First-principles data

Q: What does r²SCAN give for orthorhombic Ra2MoO4 (No. 62)?
A: The average volume per atom is 19.4 A^3/atom.

Task: estimate the HSE result for tetragonal CsFeTe2 (No. 119).
Answer: calculated Eg^dir 1.29 eV and calculated band gap with SOC 0.98 eV

Task: estimate the r²SCAN result for trigonal Sc2W (No. 147) (remark: the magnetic order is undecided).
Answer: net spin moment 0.01 μ_B/atom

Q: What does r2SCAN+DMFT at 600 K with a fixed double counting give for trigonal Zr9CoPd9Pb8Bi (No. 157) (double counting: fixed, bands: r2scan, kelvin: 600)?
A: The minimum of the magnetic-ion character at the VBM and at the CBM (DMFT, 0 if gapless or if the gap is set by a wide band) is 0.00 %.